Simulation summary

- HfPtNiIn (space group F-43m), (110) surface, 11.3 Å film: r2SCAN meta-GGA E_surf 1.48 J/m²
- CuGdO2(11-20) slab (space group R-3m), 5.4 Å thick layer: PBEsol+SOC E_surf 1.01 J/m²
- Co2NiW(100) slab (space group I4/mmm), 3.6 Å thick layer: PET-OMat-S (machine-learned potential) E_surf 2.90 J/m²
- GaAl3As3Sb (space group P3m1), (11-20) surface, 6.1 Å film: DFT-LDA (remark: doubtful: it includes the strain energy of another functional's geometry) E_surf 0.77 J/m²
- FeSi2Ti2(100) slab (space group P4/mbm), 6.0 Å thick layer: MACE-MPA-0 (machine-learned potential) E_surf 2.44 J/m²
- HfN2Zn(110) slab (space group I-42d), 6.6 Å thick layer: r2SCAN+D3(BJ)+SOC (remark: doubtful: it includes the strain energy of another functional's geometry) E_surf 2.03 J/m²
- WMo2CrN4 (space group P-6m2), (11-20) surface, 7.0 Å film: r2SCAN meta-GGA E_surf 2.57 J/m²
- CrAu8Ag2 (space group P-1), (100) surface, 9.8 Å film: HSE06 hybrid DFT (remark: not the ground state; doubtful: it includes the strain energy of another functional's geometry) E_surf 1.01 J/m²
- W2Mo (space group I4/mmm), (100) surface, 11.0 Å film: HSE06 hybrid DFT (remark: doubtful: it includes the strain energy of another functional's geometry) E_surf 4.39 J/m²
- La8PdSn2(001) slab (space group C2/m), 6.4 Å thick layer: r2SCAN meta-GGA E_surf 0.90 J/m²
- Au2BaGeTe4(010) slab (space group I222), 4.0 Å thick layer: HSE06 hybrid DFT E_surf 0.13 J/m²
- GaO3Sc(10-10) slab (space group P6_3/mmc), 8.6 Å thick layer: r2SCAN+rVV10 (remark: doubtful: it includes the strain energy of another functional's geometry) E_surf 1.11 J/m²